Calculated properties

formula, space group, theory, remark, total energy with respect to the Cm structure [meV per atom]
SiGe, No. 194, r2SCAN+rVV10, doubtful: it includes the strain energy of another functional's geometry, 435.1
3C-silicon carbide, No. 216, PBEsol, -, -267.4